Calculated properties

Within MEAM (force field), FePd8 (space group I4/mmm) is found to have a Hill shear modulus of 47.98 GPa, a modulus of elasticity (Hill average) of 132.5 GPa, a c11 of 258.8 GPa, a c12 of 129.3 GPa, a c13 of 167.0 GPa and a c33 of 222.3 GPa.